First-principles data

AlCl3 adsorbed on GaN(10-10), with one OH on each top Ga and one H on each top N, coverage 1.01 per nm², intact by r2SCAN+rVV10 (remark: at best metastable, as a reacted form is lower in r2SCAN+rVV10) → Q_Bader(adsorbate), net 0.01 e, shift in the local vacuum level above the surface upon adsorption 1.07 eV
H transfer from adsorbed cyclo[CH2CH2CHCHCH] to the Ni(111) surface to form adsorbed cyclopentadiene by harmonic transition-state theory on RPBE//rev-vdW-DF2 → lg(k_fwd/s⁻¹) at 200 °C 8.5, lg(k_fwd/s⁻¹) at 300 °C 9.2, lg(k_fwd/s⁻¹) at 400 °C 9.8, 300 °C reverse rate constant per site at unit coverages, log10(k/s⁻¹) 7.8
thermal ALD of MoSi2 with MoO2Cl2 precursor followed by SiH4 co-reactant on MoSi2(10-11) (hexagonal phase, Si termination), doses: 10 Pa for 2 s then 100 Pa for 10 s, with 5 s purges by a mean-field microkinetic model on RPBE//rev-vdW-DF2 (worse than guessing on published processes) (remark: this model missed its lab check; some by-products' volatility is assumed; saturation is unsure, as dense layers rebuild the surface; no growth of MoSi2, with solid SiO2 favoured; that may be false, as this functional puts deposition too far uphill; not yet steady) → net growth per cycle (GPC) of Mo at 200 °C 0.00 atoms/nm², net growth per cycle (GPC) of Si at 200 °C 0.0067 atoms/nm², net growth per cycle (GPC) of Mo at 300 °C 0.0060 atoms/nm², net growth per cycle (GPC) of Si at 300 °C 0.012 atoms/nm², net growth per cycle (GPC) of Mo at 400 °C 0.025 atoms/nm², net growth per cycle (GPC) of Si at 400 °C 0.049 atoms/nm²
amorphous InGaZnO4 (cooled at 270 K/ps), O atom (bonded to 1 In, 1 Ga and 1 Zn; 3.29 Å from the defect) at an O vacancy (charge +2; the missing O was bonded to 2 In and 1 Zn; nearest metals Zn at 2.0 Å, In at 2.0 Å, In at 2.6 Å, Ga at 3.1 Å and Ga at 3.2 Å) by r2SCAN (remark: such values missed their lab check; a learned potential made the glass) → ¹⁷O quadrupolar coupling constant C_Q 4.67 MHz, quadrupole asymmetry parameter η 0.19